{"formula": "largely disordered Al3Cd on amorphous ZrO2 with 4.5 O/nm² between them", "xc": "DFT-r2SCAN", "remark": "a learned potential made the glass", "work function of the separated electrode [eV]": 4.515}
{"formula": "CaS(100)/t-ZrO2(001) interface", "xc": "r2SCAN+rVV10", "separation work [J/m^2]": 0.55, "d_min (film–substrate) [Å]": 2.50, "interfacial dipole [eV]": -0.56}